First-principles data

* monoclinic HZO (Pc), Ti–Al complex (Ti_Hf–Al_Hf), modeled as an ordered alloy: r2SCAN (remark: Al_Hf–Ti_Hf can rearrange into a lower defect) binding energy (positive if they attract) (Al_Hf(0) + Ti_Hf(0) → Al_Hf–Ti_Hf(0)) 0.18 eV, binding energy (positive if they attract) (Al_Hf(-1) + Ti_Hf(0) → Al_Hf–Ti_Hf(-1)) 0.18 eV, binding energy (positive if they attract) (Al_Hf(-1) + Ti_Hf(-1) → Al_Hf–Ti_Hf(-2)) -0.03 eV, binding energy (positive if they attract) (Al_Hf(-1) + Ti_Hf(-2) → Al_Hf–Ti_Hf(-3)) -0.15 eV
* bixbyite indium(III) oxide (Ia3̄), Si–Hf complex (Si_In–Hf_In): r2SCAN binding energy (positive if they attract) (Hf_In(+1) + Si_In(+1) → Hf_In–Si_In(+2)) -0.15 eV